Simulation summary

mBJ gives MgCdZnHgTe4 (Pmm2) (+2% uniaxial strain along [010], other dimensions held) a mean electron effective mass of 0.15 electron masses.

r²SCAN predicts that GeSb3Zn4 (Pm-3m) has a formation energy of 0.2 eV per atom.

evGW@r²SCAN gives As3In7P3Sb (Imm2) a theoretical smallest direct gap of 0.610 eV.

TASK predicts that ordered BaZr0.5Ti0.5N2 (P4mm) has a theoretical smallest direct gap of 1.556 eV.